Calculated properties

According to DD-PBE0 on HSE06 geometries, an O substitutional paired with an Al substitutional (O_C–Al_C) in carbon (Fd-3m, no. 227) (charge 0, spin 1/2, about Cs symmetry, nucleus: C with 3 C at 1.48 to 1.50 Å, with the most spin) has an isotropic ¹³C hyperfine coupling constant of 135 MHz, a ¹³C anisotropic hyperfine parameter b (A∥ = a + 2b) of 76.8 MHz and a N↑ − N↓ in the atom's Voronoi cell of 0.653 electrons.
According to HSE06 hybrid DFT, Si-site Ni (Ni_Si) in 3C-silicon carbide (F-43m, no. 216) (3C polytype, charge 0, spin 1, about Cs symmetry, nucleus: C with 3 Si at 1.86 to 1.87 Å and 1 Ni at 1.96 Å, 1.96 Å from the atom with the most spin, mean of 2 alike) has an isotropic ¹³C hyperfine coupling constant of 27.2 MHz, a ¹³C anisotropic hyperfine parameter b (A∥ = a + 2b) of 10.2 MHz, a N↑ − N↓ in the atom's Voronoi cell of 0.219 electrons, an atomic s spin population ρs (PAW sphere) of 0.011 electrons and a Np↑ − Np↓ in the atom's PAW sphere of 0.110 electrons.